- bare HfO<sub>2</sub>(-111) in the monoclinic phase, reaction SiH3* → SiH2* + H* (further dissociation; following SiH3(NiPr2) → SiH3* + NiPr2*; the grafted Si is bonded to one O of the surface), 1.31 nm² supercell: r2SCAN+rVV10 (remark: not checked against measurements) activation energy 0.78 eV, activation barrier for the reverse reaction 0.12 eV
- fluorinated bixbyite In2O3(111), with 3.4 F per nm², ligand transfer F* + AlCl(CH3)2 → CH3* + AlFCl(CH3), which hands CH3 to a top In atom (originally bonded to 3 O and 3 F; already with 2 CH3 in place of as many F; already 2.7 Å from its original site), 1.78 nm² cell: rev-vdW-DF2//r2SCAN+rVV10 (remark: r2SCAN+rVV10 missed its lab check on barriers; the barrier may be largely the molecule's release from another site; the reagent may bind far more strongly at the surface's O) forward activation barrier starting from the adsorbed reactant 1.47 eV